Task: estimate the PBE0-D3(BJ) result for the gas-phase reaction GaH2Ph → GaH2 + Ph.
Answer: r(Ga-C), leaving ligand, reactant geometry 1.939 Å, total Wiberg-Mayer bond order to the dissociating ligand 0.91, relaxed force constant of the dissociating bond 255 N/m, net charge on the dissociating ligand in the undissociated reactant from Bader analysis -0.43 e and electronic dissociation energy to frozen fragments 379 kJ/mol

Task: estimate the optB88-vdW//rev-vdW-DF2 result for Al(N(CH3)2)Cl adsorbed on Al-terminated γ-TiAl(110) (remark: the same calculation in rev-vdW-DF2 missed its lab check).
Answer: ΔE_f (vs. Al(s), CH4(g), NH3(g), HCl(g), H2(g)) -1.66 eV

Task: estimate the transition-state theory on optB88-vdW//r2SCAN+rVV10 result for the reaction [C4H10O3Si]H* + HfCp(NMe2)3 → [C4H10O3Si]Hf(C5H5)(NMe2)2* + HNMe2 (HfCp(NMe2)3 = (cyclopentadienyl)tris(dimethylamido)hafnium) at a full inhibitor layer of butyltrihydroxysilane (bound by Si(nBu)(OH)3 + OH* → SiC4H11O3* + H2O; 4.2 per nm²) on non-crystalline HfO2 with 6.7 surface OH groups per square nanometer (1.19 nm² cell, gas at 10 Pa) (remark: not checked against measurements; from a constrained structure, not a true saddle; one patch of a glass that a learned potential made; the reference layer relaxed to a lower form; the separated products may be too high; with estimated vibrations).
Answer: log₁₀ of the net reaction rate per surface site (s⁻¹) at 150 °C, side reactions ignored -2.5, log₁₀ of the net reaction rate per surface site (s⁻¹) at 250 °C, side reactions ignored -3.4 and log₁₀ of the net reaction rate per surface site (s⁻¹) at 350 °C, side reactions ignored -4.0

Task: estimate the B2GP-PLYP-D3(BJ)//ωB97X-D3(BJ) result for the gas-phase dissociative ionization e⁻ + Mo(NCMe)2 → Mo(NCMe)⁺ (rearranged) + MeCN + 2 e⁻ (NCMe: acetonitrile) (remark: not checked against measurements).
Answer: E_th (thermochemical, 0 K) 5.98 eV

Q: What does harmonic transition-state theory on RPBE//rev-vdW-DF2 give for the reaction AlH2Cl* → AlH2* + Cl* on Al/Ni-terminated NiAl(110) (remark: no saddle was found on the path)?
A: The log10 of the forward rate constant in s⁻¹ at 200 °C is 6.2, the log10 of the forward rate constant in s⁻¹ at 300 °C is 7.6, the log10 of the forward rate constant in s⁻¹ at 400 °C is 8.5, the log₁₀(k_−1/s⁻¹), reverse step, per site with θ = 1 for each reacting adsorbate, T = 300 °C is 13.1 and the log10 of the fraction of gas-phase collisions with the surface that lead to reaction at 300 °C is 0.0.

Task: estimate the rev-vdW-DF2 result for the reaction cyclo[C(C(C)(CH2))CHCHC(CO)CHCH]* → cyclo[C(C(C)(CH2))CHCHCCHCH]* + CO* on Ru(10-11) (remark: not checked against measurements).
Answer: surface reaction energy ΔE, each adsorbate in its own cell 0.09 eV

Q: What does PBEsol on HSE06 geometries give for an Al vacancy defect (Vac_Al) in aluminium nitride (AlN) (charge -2, spin 1/2, about Cs symmetry, nucleus: Al with 4 N at 1.80 to 1.93 Å, 4.98 Å from the atom with the most spin, mean of 2 alike) (remark: the isotropic part lacks core polarization)?
A: The ²⁷Al isotropic hyperfine coupling constant is -2.22 MHz and the ²⁷Al dipolar hyperfine coupling b (A_∥ = a_iso + 2b) is 0.69 MHz.

Q: What does rev-vdW-DF2//r2SCAN+rVV10 give for the reaction [C7H17NO2Si]H* + MoCl5 → [C7H17NO2Si]MoCl4* + HCl at a full inhibitor layer of (3-aminopropyl)triethoxysilane (bound by APTES + H* → SiC7H18NO2* + C2H6O; 1.4 per nm²), less one molecule per cell, on non-crystalline SiO2 with 4.1 surface OH groups per square nanometer (1.45 nm² cell) (remark: not checked against measurements; one patch of a glass that a learned potential made; the separated products may be too high; the slab has a lower form)?
A: The energy of the separated products relative to the separated reactants is 0.04 eV.